Calculated properties

Q: What does r2SCAN give for Sn₄Ir₂Y₃ in C2/m, No. 12?
A: The resistivity times mean free path along worst axis is 46.8 ×10⁻¹⁶ Ω m².

Task: estimate the r2SCAN result for Cu₅Pt₂Mn in Pbam, No. 55.
Answer: states at the Fermi level 0.27 per eV per atom

Task: estimate the r2SCAN result for Au₉Mg₃Y₂ in C222, No. 21.
Answer: states at the Fermi level per eV per atom of its element (Y 4d) 0.95 and states at the Fermi level per eV per atom of its element (Au 5d) 0.054

Q: What does r2SCAN give for InNi₂Mg₂ in C2/c, No. 15?
A: The electrons per atom (filled shells, Ni 3d) is 9.0, the band centre from the Fermi level (filled shells, Ni 3d) is -1.61 eV, the electrons per atom (filled shells, In 5s) is 1.5, the band centre from the Fermi level (filled shells, In 5s) is -6.22 eV, the electrons per atom (filled shells, In 5p) is 3.1 and the band centre from the Fermi level (filled shells, In 5p) is -3.18 eV.

Task: estimate the r2SCAN result for PtRhLa₂Ge₄ in Amm2, No. 38.
Answer: shear modulus 44.3 GPa, Young's modulus 117 GPa, Poisson ratio 0.32, density 8.60 g/cm³, hydrostatic bulk modulus 106 GPa and universal anisotropy index 0.18

Q: What does r2SCAN+U give for MnLi₂SiO₄ in Pc, No. 7?
A: The elastic constant (C44) is 38.2 GPa, the elastic constant (C55) is 46.2 GPa, the elastic constant (C66) is 40.9 GPa, the elastic constant (C15) is -0.3 GPa, the elastic constant (C25) is -0.8 GPa and the elastic constant (C35) is -1.8 GPa.

Q: What does r2SCAN give for SrBiBF₁₀ in P2₁/c, No. 14?
A: The energy above hull is 0.0 meV/atom, the cohesive energy is 4.39 eV/atom, the density is 4.24 g/cm³ and the formation energy with spin-orbit coupling is -2.881 eV/atom.

Task: estimate the r2SCAN result for Cu2HfS3 in C2/m.
Answer: electron density of states mass 1.0 m_e, effective density of conduction states at 300 K 2.7e+19 per cm³, distance to the next conduction band 0.63 eV, hole mass 1.3 m_e, hole density of states mass 2.7 m_e and effective density of valence states at 300 K 1.1e+20 per cm³